Calculated properties

At the BEEF-vdW level, a two-dimensional crystal of Pb2BaC2O6F2 (R-3m, rhombohedral) (layer count 3) shows an E_vac − E_VBM of 5.47 eV.
According to rev-vdW-DF2, a sheet of CuP2BiSe6 (R-3) (1 layer) (remark: doubtful) has an E_vac − E_VBM of 5.98 eV.
At the HSE06 hybrid DFT level, a neutral vacancy on the selenium sublattice (site 2 of 2) in a sheet of Mo4S5Se2Te (supercell size: 36 atoms) (remark: doubtful) shows an E_vac − E_VBM of 5.66 eV.
According to DFT-LDA, a (110) slab of Hg2SSe (I-42d, tetragonal) (12.7 Å thick film) has an E_vac − E_VBM of 5.48 eV.
According to DFT (PBEsol), a two-dimensional crystal of NbS2H has an E_vac − E_VBM of 6.68 eV.
According to r²SCAN+D3(BJ), a (110) slab of In2AsBi (I-42d, tetragonal) (9.2 Å thick film) has an E_vac − E_VBM of 4.68 eV.
At the HSE06 hybrid DFT level, a (100) slab of ZnCd4S4Te (I-4m2, tetragonal) (8.3 Å thick film) shows an E_vac − E_VBM of 5.60 eV.
According to r2SCAN meta-GGA, the (010) surface of CaAg2ZnF8 (C2/m) (6.9 Å film) has an E_vac − E_VBM of 7.94 eV.
At the HISS level, the (001) surface of CoPS (P21/c) (13.3 Å film) shows an E_vac − E_VBM of 6.06 eV.
At the DFT (PBEsol) level, the (010) surface of RhSbO4 (P21/c) (6.9 Å film) shows an E_vac − E_VBM of 6.31 eV.
According to DFT (PBEsol), a (010) slab of Y4N2S2Se (C2/m, monoclinic) (3.8 Å thick film) has an E_vac − E_VBM of 5.49 eV.
At the v2-sregTM level, a (110) slab of La2MgO4 (Cmce, orthorhombic) (12.5 Å thick film) shows an E_vac − E_VBM of 4.78 eV.
At the DFT (PBEsol) level, the (001) surface of K2CdSnS4 (I-42m) (16.8 Å film) shows an E_vac − E_VBM of 5.87 eV.
At the DFT-LDA level, the (100) surface of Ag2Se (Pnma) (10.5 Å film) (remark: doubtful: the cells may differ in a second way, such as a distortion that only some of them made, so their differences needn't come from the stated change) shows an E_vac − E_VBM of 5.52 eV.
According to HSE06 hybrid DFT, a (11-20) slab of InZnPS (R3m, rhombohedral) (16.0 Å thick film) has an E_vac − E_VBM of 5.86 eV.
At the TM level, the (100) surface of CsSnSe3 (P-1) (17.7 Å film) shows an E_vac − E_VBM of 5.15 eV.